Task: estimate the SOGGA11 result for Mn4Fe2GeSi (space group P-4m2).
Answer: net magnetic moment 0.5 μB per atom

Q: What does r2SCAN+SOC give for Sc_Sr (site 3 of 4) in ordered Sr0.7Ca0.3 (space group C2/m, #12) (Sc doping level: 2.86%)?
A: The density of states within about 0.4 eV of the Fermi level is 1.230 states/eV per atom.

Task: estimate the r²SCAN result for Ca2Sc3Se6 (space group C2/m, #12).
Answer: bulk modulus 56 GPa

Task: estimate the PET-MAD-S 1.6 (machine-learned potential) result for Mg_Ca in CaTi2O4 (space group Cmcm, #63) (1 out of 6).
Answer: substitution energy 1.4 eV

Task: estimate the PBEsol result for Ca4Po3Te (space group Pm-3m, #221).
Answer: hole mass (harmonic mean over directions) 0.233 m_e, shear modulus (Hill average) 22.74 GPa, Young's modulus (Hill average) 56.67 GPa, highest zone-centre vibration of the computed cell 162.7 cm⁻¹, energy of mixing from CaPo and CaTe in the Fm-3m structure 3.939 meV/atom and Poisson's ratio (Hill average) 0.246

Task: estimate the PBEsol result for BaTiRhP2(100) surface (space group I-4m2, #119) (7.9 Å thin film).
Answer: work function 3.6 eV

Task: estimate the r²SCAN result for neutral V_Pb (site 2 of 2) in Pb4CdS5 (space group Immm, #71) (relative to the pure elements, supercell of 30 atoms).
Answer: formation energy 2.5 eV

Task: estimate the vdW-DF3-opt1 result for perovskite SrHfS3(100) surface (space group Pnma, #62) (3.5 Å thin film).
Answer: electron affinity 4.8 eV

Task: estimate the BLYP result for the (110) surface of NbCo2Ga (space group Fm-3m) (8.3 Å film).
Answer: net magnetic moment 0.1 μB per atom

Task: estimate the HSE06 result for Ca3Ag2Zn(100) surface (space group Cmmm, #65) (12.8 Å thin film).
Answer: computed band gap 0.0 eV

Task: estimate the PBEsol result for Ag substituting for Pd (next to 1 Bi, 7 Pd and 3 Se) in Pd4BiSe (space group C2/m) (1 in 16).
Answer: substitution energy 0.5 eV

Task: estimate the r²SCAN result for LaIrPdSb2 (space group Cmme) (remark: doubtful: the k-mesh, or the interpolation on it, may be too coarse).
Answer: density of states within about 0.4 eV of the Fermi level 0.398 states/eV per atom

Task: estimate the PBEsol result for the (010) surface of Zr6C5O (space group C2/m) (14.8 Å film).
Answer: surface energy 4.0 J/m²

Q: What does PET-MAD-S 1.6 (machine-learned potential) give for La2Pt6Zn(0001) surface (space group P-3m1, #164) (18.2 Å thin film)?
A: The surface energy is 1.0 J/m².

Task: estimate the r²SCAN result for a (110)-oriented film of ScZr4N5 (around 10 Å thick, {210} surface in the parent cubic setting, substitutional P on the outermost N sites).
Answer: work function 4.4 eV

Q: What does r²SCAN give for ordered Lu2Sn0.5Ge0.5Te (space group I-4, #82) (remark: doubtful: the cell and its end members may not have kept one structure)?
A: The energy of mixing from Lu2GeTe and Lu2SnTe in the I-42d structure is 0.262 meV/atom.

Q: What does r²SCAN give for the (110) surface of V5W4Cr (space group P4/mmm) (6.4 Å film)?
A: The mean distance to the nearest neighbour is 2.572 Å, the distance between the film's outermost nuclei is 4.302 Å and the shortest distance between two atoms is 2.433 Å.

Task: estimate the SevenNet-l3i5 (machine-learned potential) result for neutral V_Nb (next to 4 As and 2 P) in ordered Ta0.375Nb0.625As0.375P0.625 (space group Cm, #8) (relative to the pure elements, supercell of 32 atoms).
Answer: formation energy 2.2 eV

Q: What does HISS give for Y3Ir2In4 (space group P-6, #174)?
A: The bulk modulus is 97 GPa.

Q: What does WC give for Zr_Hf in Hf2Ti2Al3 (space group Cmmm, #65) (1 out of 8) (remark: doubtful: it includes the strain energy of another functional's geometry)?
A: The substitution energy is 0.0 eV.

Q: What does PBEsol give for BaIn3Bi (space group I4mm, #107)?
A: The lowest optical phonon at the zone centre (negative if imaginary) is 23.32 cm⁻¹.

Q: What does r2SCAN+rVV10 give for Ti2Cr(101) surface (space group I4/mmm, #139) (14.5 Å thin film)?
A: The density of states within about 0.2 eV of the Fermi level is 1.462 states/eV per atom.

Q: What does r2SCAN+rVV10 give for Lu2Zr2O7(110) surface (space group C2/m, #12) (10.9 Å thin film) (remark: doubtful: it includes the strain energy of another functional's geometry)?
A: The surface energy is 1.5 J/m².

Task: estimate the r²SCAN result for AgInS2(100) surface (space group Pmn21, #31) (6.2 Å thin film).
Answer: mean distance to the nearest neighbour 2.421 Å, distance between the film's outermost nuclei 4.793 Å and shortest distance between two atoms 2.352 Å

Q: What does optB88-vdW give for neutral V_Nb (site 4 of 4) in Nb15In (space group Pm-3m, #221) (32-atom simulation cell, In-rich chemical potentials) (remark: doubtful: it includes the strain energy of another functional's geometry)?
A: The formation energy is 2.5 eV.

Q: What does r2SCAN+SOC give for neutral V_Ti in Ba2TiTaO6 (space group Fm-3m, #225) (cell size N_atoms = 40)?
A: The density of states within about 0.4 eV of the Fermi level is 0.001 states/eV per atom.

Task: estimate the r²SCAN result for AgZn4(001) surface (space group C2/m, #12) (5.5 Å thin film) (remark: doubtful).
Answer: density of states within about 0.2 eV of the Fermi level 0.327 states/eV per atom

Task: estimate the HISS result for Ga3Al2NP4(010) surface (space group Cm, #8) (3.7 Å thin film).
Answer: computed band gap 3.4 eV

Task: estimate the MACE-MPA-0+D3(BJ) (machine-learned potential) result for CsTlTeSe2 (space group C2/m, #12) (remark: without LO-TO splitting).
Answer: highest zone-center phonon frequency 171 cm⁻¹

Task: estimate the LDA result for ZrMoN2(010) surface (space group Pnma, #62) (4.5 Å thin film).
Answer: density of states within about 0.2 eV of the Fermi level 0.663 states/eV per atom

Task: estimate the SevenNet-0 (machine-learned potential) result for the (110) surface of pyrite-type PbO2 (space group Pa-3) (5.7 Å film).
Answer: surface energy 0.8 J/m²

Task: estimate the PBEsol result for MgTlO6I(11-20) surface (space group P312, #149) (10.4 Å thin film).
Answer: surface energy 1.1 J/m²